Calculations on rhombohedral niobium tungsten oxide (Nb<sub>3</sub>WO<sub>8</sub>) [R3m] with rVV10 yield a mean atomic volume of 12 Å3/atom.
Calculations on tetragonal barium copper zinc arsenide (BaCuZnAs<sub>2</sub>) [I-4m2] with r2SCAN meta-GGA yield a mean atomic volume of 22 Å3/atom.
Calculations on rhombohedral lutetium scandium bismuth oxide (Lu<sub>2</sub>ScBiO<sub>6</sub>) [R3] with r2SCAN meta-GGA yield an average electron effective mass of 2.01 mₑ.
Calculations on rhombohedral Sr-Ag compound SrAg [R-3m] with HSE06 hybrid DFT (remark: without LO-TO splitting) yield a maximum zone-center phonon frequency (no LO-TO splitting) of 148 cm⁻¹.